Computed values

Compound  Symmetry  Case  Functional  Remark  Electron affinity [eV]
SnSi2Ge3  C2/m  (100) surface, 17.2 Å film, hydrogen-capped  r²SCAN  -  3.80
Ag3BrI2  Imm2  (100) surface, 11.3 Å film  r²SCAN  -  4.11
orthorhombic platinum tin telluride PtSnTe  Pca21  (100) surface, 6.5 Å film  HSEsol  doubtful  4.34
monoclinic SiSn  C2  (100) surface, 13.2 Å film, hydrogen-capped  optB88-vdW  -  3.59